{"compound": "GaAl3P4", "space_group": "P-43m", "system": "interstitial As, an ordered alloy", "method": "DD-RSH-CAM", "remark": "the guest may have taken a host atom's site", "shortest As–P separation, defect charge +4 [Å]": 2.36}